DFT results

At the PBEsol level, Cs3AlO3 in P21/c (+4.5% shear strain between [100] and [010]) shows a calculated lowest direct bandgap of 2.481 eV.
At the PBEsol level, ordered In0.25Ga0.25Al0.5N in P-42m, no. 111 shows a calculated lowest direct bandgap of 1.729 eV.